DFT results

RPBE ΔSCF on r2SCAN+rVV10 geometries predicts that a surface Cu atom (bonded to H and 8 Cu, and to Si of the adsorbate; 0.1 Å above the adsorbate-free surface's top heavy atom; one of 2 alike) beside the adsorbed product of the step SiH2Cl2 → SiH2Cl* + Cl* on pristine copper (100) substrate (coverage 0.99 × 10¹⁴ cm⁻²) (remark: its lab check passed, but had no case like this; the product may have lower forms) has a Cu 2p3/2 BE (vs. EF, one-point calibration to experiment) of 933.04 eV and a Cu 2p3/2 core-level shift with respect to the substrate line of 0.23 eV.